Simulation summary

Formula & Space group & System & Method & Remark & Result \\
\hline
decomposition of Ta(CH$_3$)$_3$Cl$_2$* to Ta(CH$_2$)(CH$_3$)$_2$Cl$_2$* + H* over silicon-terminated TaSi$_2$(10$\bar{1}$2) with preadsorbed iodine (6.5 atoms/nm²) & - & slab cell with a surface area of 1.53 nm² & r2SCAN+rVV10//rev-vdW-DF2 & the same calculation in rev-vdW-DF2 missed its lab check on clean surfaces' barriers; the surface itself rearranges; the layer rearranges into a higher form than its reference, and a lower one may exist; the search may have missed a lower arrangement of the layer & transition-state energy relative to the gas-phase reactant 1.89 eV \\
5-layer stack of H-MoTe2 in AbA BcB AbA CaC AbA stacking & - & atomic planes listed from the bottom, A/B/C for anions and a/b/c for cations & r2SCAN+rVV10 & not checked against measurements & interlayer binding energy per unit area per interface 21.64 meV Å⁻²; electrostatic potential offset between vacuum plateaus (top minus bottom) 2.1 mV; perpendicular 2D polarization P$_⊥$ (positive from bottom to top) 0.019 pC/m \\
bare GaN(10-10) & - & ordered monolayer of the sulfonic acid C10H5F17O3S (R-SO3H → RSO3* + H*, R = 1H,1H,2H,2H-perfluorodecyl, H* on a surface anion), 3.04 molecules per nm², 1 per cell & BEEF-vdW on rev-vdW-DF2 geometries & this kind of calculation missed its lab check; such changes were mostly too negative & work function shift relative to the uncoated surface, from the vacuum potential step in the absence of band bending 0.47 eV \\
3C-SiC & F-43m & Co on Si's site, 3C polytype, charge -1, spin 2, about D2d symmetry, nucleus: Co with 4 C at 1.99 Å, part of the defect and with the most spin & DD-PBE0 on HSE06 geometries & transition-metal guests' couplings missed their lab check; the orbital term is left out, and may be large & ⁵⁹Co isotropic hyperfine parameter a -81.3 MHz; b(⁵⁹Co) (defined by A$_∥$ = a + 2b) 40.7 MHz \\
amorphous Ga-Zn-O with Ga:Zn = 2:1 & - & Ga atom (bonded to 4 O; 3.28 Å from the defect) at an O vacancy with one H 2.8 Å away (charge -1; as H on metal; the missing O was bonded to 2 Ga and 1 Zn; the metals nearest to the vacant site are Ga at 1.5 Å, Ga at 1.5 Å, Zn at 2.6 Å, Ga at 3.5 Å and Zn at 3.5 Å) & r²SCAN & not checked against measurements; a learned potential made the glass; metals trap two of the electrons; without the cell's charged background, about 0.2 eV higher per unit of positive charge; with the core hole its sign may differ & Ga 1s binding energy shift in the initial-state approximation, relative to the Ga mean in the pristine film -0.44 eV; Ga 1s binding energy shift in the initial-state approximation, relative to the same atom without the defect -0.24 eV \\
OH-terminated m-ZrO$_2$($\bar{1}$11) (4.5 bridging OH nm⁻²) & - & C atom (bonded to O and Co; one of 2 alike) of intact adsorbed CoCp(CO)2, coverage 0.75 × 10¹⁴ cm⁻² & r2SCAN ΔSCF on r2SCAN+rVV10 geometries & not checked against measurements; less sure, as electrons probably drifted into a level that the hole pulls down & core-level C 1s binding-energy shift (relative to C bonded to O and Co in gaseous CoCp(CO)2) -0.39 eV; final-state (screening) part of the C 1s shift (relative to C bonded to O and Co in gaseous CoCp(CO)2) -1.18 eV \\
aqueous Ge(SiH$_3$)$_2$F-SiH$_3$ + OH⁻ reaction (Ge–Si cleavage, SiGe cluster model) & - & 3 extra explicit H2O, [etchant] = 1 M, associative pathway & r2SCAN-D4/SMD//B3LYP-D4 & this method missed its lab check; no saddle was found, so a constrained structure stands in for it & relative free energy of TS2 at 25 °C (Ge-Si cleavage, separated reactants taken as zero) 96.3 kJ/mol \\
baddeleyite-type HfO$_2$ & - & defect pair of Cu in an interstitial position and Sc substituting for Hf, charge -1, spin 1/2, about C1 symmetry, nucleus: Cu with 3 O at 1.94 to 2.27 Å, 1 Sc at 2.58 Å and 3 Hf at 2.58 to 2.75 Å, part of the defect and with the most spin & DD-PBE0 on HSE06 geometries & not checked against measurements; this charge is never the stable one & e²Qq/h for ⁶³Cu -46.2 MHz \\
amorphous In-Zn oxide (In:Zn = 5:1) & - & O atom (bonded to 3 In; 3.46 Å from the defect) at an O vacancy holding two H (charge 0; as two H on metals; the missing O was bonded to 3 In; nearest metals In at 2.0 Å, In at 2.1 Å, In at 2.2 Å, In at 3.3 Å and Zn at 3.3 Å) & LAK on r2SCAN geometries & such values missed their lab check; a learned potential made the glass & ¹⁷O quadrupole coupling C_Q (eQV_zz/h) 3.27 MHz \\
(100) surface of β-ZrF$_4$ & - & ligand transfer F* + In(CH3)3 → CH3* + InF(CH3)2, which hands CH3 to a top Zr atom (originally bonded to 6 F), 1.54 nm² slab cell & r2SCAN+rVV10 & this method missed its lab check on barriers; a lower path may exist & E$_a$ from the adsorbed state 0.22 eV; TS energy relative to separated reactants -0.95 eV; reverse barrier from the adsorbed products 0.09 eV \\
cubic BAs & - & defect pair of C substituting for As and an As-on-B antisite defect, charge -1, atom: C with 3 B at 1.63 to 1.68 Å and 1 As at 2.16 Å, part of the defect & PBEsol ΔSCF on r2SCAN geometries & such values missed their lab check; one k-point can split like atoms by about 0.3 eV; less sure, as charge may have moved towards the hole & ΔE$_B$(C 1s) relative to C_As (q = -1) -0.76 eV \\
Hf & P6$_3$/mmc & B in an interstitial position, B$_2$H$_6$ and H$_2$ partial pressures of 1 bar each, compound formation neglected & PBEsol on rescaled r2SCAN geometries & the same calculation in r2SCAN missed its lab check on heats of solution; beyond the dilute limit, so only a formal value & log₁₀ solubility of B (B/host atomic ratio) at 100 °C 12.4; log₁₀ solubility of B (B/host atomic ratio) at 400 °C 9.2; log₁₀ solubility of B (B/host atomic ratio) at 800 °C 7.8 \\